## Ba1 O11 Zr5 (space group #14)
r²SCAN results
formation energy from the elements: -3.61 eV/atom

## Ag2 Cu1 Sb1 Te4 (space group #121)
r²SCAN results
formation energy from the elements: -0.05 eV/atom